Calculated properties

trigonal CdZn₂Se₂Te (P3m1), neutral Cd vacancy (V_Cd), 24-atom supercell
functional: PBEsol
theoretical largest Eg near the Fermi energy: 0.857 eV
theoretical energy gap between occupied and unoccupied states: 0.000 eV

delafossite CuAlO2 (R-3m), Ga substituting for Al, 1 in 7
functional: r2SCAN
theoretical largest Eg near the Fermi energy: 2.124 eV
theoretical energy gap between occupied and unoccupied states: 2.124 eV

BiAsSe₃, neutral antisite As on the Se sublattice (As_Se) (next to 3 As and 3 Bi) in a sheet, 45-atom supercell
functional: WC
theoretical largest Eg near the Fermi energy: 0.689 eV
theoretical energy gap between occupied and unoccupied states: 0.000 eV

Ca4Al6O13 (I-43m)
functional: evGW0@r2SCAN
theoretical largest Eg near the Fermi energy: 6.689 eV
theoretical energy gap between occupied and unoccupied states: 6.689 eV

orthorhombic Al₅As₄Sb (Imm2)
functional: HSE06
theoretical largest Eg near the Fermi energy: 1.525 eV
theoretical energy gap between occupied and unoccupied states: 1.525 eV

MgHg2Te3 (P3m1), neutral Mg vacancy (site 1 of 2), 48-atom cell
functional: HSE06
remark: doubtful: the moment doesn't fit the electron count, so bands are partly filled on this k-mesh
theoretical largest Eg near the Fermi energy: 0.459 eV
theoretical energy gap between occupied and unoccupied states: 0.000 eV
total spin magnetic moment of the cell: 1 μB
maximum local spin moment: 0.121 μB

rhombohedral AlB₆N₄P₃ (R3m)
functional: HSE06
theoretical largest Eg near the Fermi energy: 0.616 eV
theoretical energy gap between occupied and unoccupied states: 0.616 eV

y-Y₂Si₂O₇, Ga substitutional on Si (Ga_Si) (site 1 of 2), 1 out of 8
functional: HSE06
theoretical largest Eg near the Fermi energy: 5.119 eV
theoretical energy gap between occupied and unoccupied states: 1.571 eV
total spin magnetic moment of the cell: 1 μB
maximum local spin moment: 0.448 μB

tetragonal Cs₅AuO₂Se (P4/mmm), neutral Se vacancy (V_Se), 36-atom supercell
functional: HSE06
theoretical largest Eg near the Fermi energy: 1.415 eV

pyrochlore La₂Sn₂O₇
functional: vdW-DF-C09
theoretical largest Eg near the Fermi energy: 2.853 eV
theoretical energy gap between occupied and unoccupied states: 2.853 eV
observed: band gap 4.3 eV (pyrochlore)

hexagonal YGaO₃ (P6₃cm), P substitutional on O (P_O) (site 3 of 4), 1 out of 18
functional: HSE06
theoretical largest Eg near the Fermi energy: 1.529 eV
theoretical energy gap between occupied and unoccupied states: 1.529 eV
total spin magnetic moment of the cell: 1 μB
maximum local spin moment: 0.302 μB

monoclinic Cs₂PbTe₂ (C2/c)
functional: r2SCAN+rVV10
theoretical largest Eg near the Fermi energy: 1.918 eV
theoretical energy gap between occupied and unoccupied states: 1.918 eV

orthorhombic InGa₄AlP₆ (Pmm2), Si substitutional on Ga (Si_Ga) (site 2 of 4), 1 out of 8
functional: HSE06
theoretical largest Eg near the Fermi energy: 1.671 eV
theoretical energy gap between occupied and unoccupied states: 0.000 eV

Ga5AlAs5Sb (Pm), neutral Al-on-Ga antisite (site 1 of 5), 24-atom cell
functional: HSE06
theoretical largest Eg near the Fermi energy: 1.135 eV
theoretical energy gap between occupied and unoccupied states: 1.135 eV

rhombohedral ZnBi₂MnO₆ (R3), neutral Bi vacancy (V_Bi) (site 2 of 2), 30-atom supercell
functional: r2SCAN+rVV10
remark: doubtful
theoretical largest Eg near the Fermi energy: 0.782 eV

Sr2ScBiO6 (P21/c), Ca substituting for Sc, 1 in 4
functional: DD-RSH-CAM
remark: doubtful: the k-mesh, or the interpolation on it, may be too coarse
theoretical largest Eg near the Fermi energy: 3.863 eV